DFT results

Q: What does DD-PBE0 on HSE06 geometries give for the Cu interstitial (Cu$_{i}$) in zinc-blende Si$_{0.5}$Ge$_{0.5}$ (an ordered alloy, charge 0, spin 1/2, about Td symmetry, nucleus: Ge with 4 Si at 2.40 Å, 4.81 Å from the atom with the most spin, mean of 4 alike) (remark: probably depends on the cell's size; the isotropic part lacks core polarization)?
A: The ⁷³Ge Fermi contact hyperfine interaction is -7.33 MHz and the anisotropic ⁷³Ge hyperfine coupling constant b (A∥ = a + 2b) is -0.08 MHz.

Q: What does DD-PBE0 on HSE06 geometries give for an oxygen divacancy (V$_{O}$–V$_{O}$) in alpha-quartz germanium dioxide (charge -1, spin 1/2, about C2 symmetry, nucleus: Ge with 2 O at 1.83 Å, with the most spin) (remark: the isotropic part lacks core polarization)?
A: The ⁷³Ge Fermi contact hyperfine interaction is -518 MHz and the anisotropic ⁷³Ge hyperfine coupling constant b (A∥ = a + 2b) is -9.98 MHz.

Task: estimate the HSE result for a vacancy of Ge next to interstitial O in diamond-cubic Ge (Fd-3m) (at the measured lattice, charge -1, spin 1/2, about Cs symmetry, nucleus: Ge with 4 Ge at 2.47 to 2.55 Å, 2.55 Å from the atom with the most spin) (remark: probably depends on the cell's size; sensitive to the k-mesh; the isotropic part lacks core polarization).
Answer: ⁷³Ge Fermi contact hyperfine interaction -34.1 MHz and anisotropic ⁷³Ge hyperfine coupling constant b (A∥ = a + 2b) -1.98 MHz